Simulation summary

According to LDA, orthorhombic AlB3N4 in Imm2 has a calculated band-gap energy of 2.2 eV.